Ga4Se3S (space group Pm) by TM (remark: doubtful: it includes the strain energy of another functional's geometry) -> energy relative to the Cm ordering with 39% unlike pairs 0.686 meV per atom